According to DFT (r2SCAN), monoclinic KAlSe2O8 (C2/m, No. 12) has a formation enthalpy of -1.5 eV/atom. At the DFT (r2SCAN) level, rhombohedral SrNiSi2 (R-3m, No. 166) shows a formation enthalpy of -0.6 eV/atom. According to hybrid DFT (HSE06), CaGaH5 (F-43m) has a formation enthalpy of -0.1 eV/atom. According to r²SCAN+rVV10, tetragonal Ba4Zr3O10 (I4/mmm, No. 139) has a formation enthalpy of -3.6 eV/atom. At the hybrid DFT (HSE06) level, orthorhombic ordered Hf1.5Zr0.5N (Amm2, No. 38) shows a formation enthalpy of -1.3 eV/atom. According to PET-MAD-S 1.6+D3(BJ) (machine-learned potential), monoclinic Se2I (C2/m, No. 12) has a formation enthalpy of -0.1 eV/atom. According to PET-OMAD-S (machine-learned potential), trigonal Sc3As2S (P-3m1, No. 164) has a formation enthalpy of -1.6 eV/atom. According to N12, monoclinic ordered Cs0.5K0.5TlO (Cm, No. 8) has a formation enthalpy of -0.9 eV/atom. According to DFT (r2SCAN), orthorhombic LuTaN2O (Pmc2_1, No. 26) has a formation enthalpy of -2.1 eV/atom. At the WC level, trigonal Y2HfN3 (P-3m1, No. 164) (remark: doubtful: it includes the strain energy of another functional's geometry) shows a formation enthalpy of -2.2 eV/atom. At the hybrid DFT (HSE06) level, tetragonal ScAg2GaS4 (I-4, No. 82) shows a formation enthalpy of -1.0 eV/atom. According to DFT-PBEsol, orthorhombic PbCu2O3 (Cmmm, No. 65) has a formation enthalpy of -0.7 eV/atom. According to DFT (r2SCAN), trigonal PdZnSb2 (P-3m1, No. 164) has a formation enthalpy of -0.2 eV/atom. According to MACE-MPA-0 (machine-learned potential), TiNi2Si2 (I4/mmm) has a formation enthalpy of -0.7 eV/atom. According to MS-B86bl, trigonal YScAu2Ge2 (P3m1, No. 156) has a formation enthalpy of -0.9 eV/atom. At the SevenNet-l3i5 (machine-learned potential) level, trigonal NiCu2 (P-3m1, No. 164) shows a formation enthalpy of 0.0 eV/atom. According to MS2, rhombohedral ordered Mg0.2Zn0.8Se0.4Te0.6 (R3m, No. 160) (remark: doubtful: it includes the strain energy of another functional's geometry) has a formation enthalpy of -0.6 eV/atom. At the SOGGA level, Li2TaNbO6 (Imm2) (remark: doubtful: it includes the strain energy of another functional's geometry) shows a formation enthalpy of -2.6 eV/atom. At the SG4 level, rhombohedral ordered Cd0.4Zn0.6S0.6Te0.4 (R3m, No. 160) shows a formation enthalpy of -0.5 eV/atom. At the r²SCAN+rVV10+SOC level, monoclinic Au2CdSiSeTe3 (Cm, No. 8) shows a formation enthalpy of -0.1 eV/atom. At the MS-PBEl level, rhombohedral VMo2N3 (R32, No. 155) shows a formation enthalpy of -0.5 eV/atom. At the DFT-PBEsol level, orthorhombic Hg3S2Se (Pmn2_1, No. 31) shows a formation enthalpy of -0.2 eV/atom. At the PET-OMat-S (machine-learned potential) level, tetragonal Pb7SnSe8 (P4/mmm, No. 123) shows a formation enthalpy of -0.5 eV/atom. At the SCAN+rVV10 level, rhombohedral InGa2B2Sb5 (R3m, No. 160) shows a formation enthalpy of 0.3 eV/atom. According to rVV10, monoclinic H2Ba2SOI2 (Cm, No. 8) has a formation enthalpy of -1.8 eV/atom. At the r²SCAN+rVV10 level, tetragonal Lu3GaAlN5 (I4mm, No. 107) (remark: doubtful: it includes the strain energy of another functional's geometry) shows a formation enthalpy of -1.4 eV/atom. According to AM05, trigonal YAgSeS (P3m1, No. 156) has a formation enthalpy of -1.2 eV/atom. According to SCAN, monoclinic BClBrI (P2_1/m, No. 11) (remark: doubtful: it includes the strain energy of another functional's geometry) has a formation enthalpy of -0.7 eV/atom. According to DFT (r2SCAN), triclinic BaSiTe3 (P-1, No. 2) has a formation enthalpy of -0.9 eV/atom. According to DFT (r2SCAN), Nb3CN2 (Amm2) has a formation enthalpy of -1.0 eV/atom. According to r²SCAN+D3(BJ)-ATM, monoclinic ordered Ba0.75Sr0.25C2 (C2, No. 5) (remark: doubtful: it includes the strain energy of another functional's geometry) has a formation enthalpy of -0.2 eV/atom. According to LAK, orthorhombic Ti2GeSi2 (Immm, No. 71) has a formation enthalpy of -0.4 eV/atom.